Simulation summary

C2H6 adsorbed on fluorinated rutile SnO2(110), with 4.7 terminal F and 4.7 bridging F per nm², coverage 0.78 per nm², intact | r²SCAN+rVV10 | total Bader charge summed over the adsorbate atoms, net of nuclear charge: 0.02 e | shift in the local vacuum level above the surface upon adsorption: -0.12 eV